Calculated properties

amorphous Al45Si32Ba23 oxide
functional: r²SCAN
remark: a learned potential made the glass
static relative permittivity εr: 7.90

amorphous Hf64Sc36 oxide
functional: r²SCAN+rVV10
remark: a learned potential made the glass
mass density (ρ): 7.635 g cm⁻³
Young's modulus (Y): 137 GPa
average cation coordination number: 6.19
average distance between bonded atoms: 2.107 Å
ΔEf: -3.75 eV per atom

glassy Si–Y–Al–O–N (29.6 at.% Si, 5.1 at.% Y, 1.8 at.% Al, 51.4 at.% O and 12.1 at.% N)
functional: r²SCAN with HSE06's shift
remark: a learned potential made the glass
calculated Tauc gap energy ET: 5.44 eV
RI at 633 nm: 1.678

amorphous Hf67Ta33 oxide
functional: r²SCAN
remark: a learned potential made the glass
static relative permittivity εr: 18.4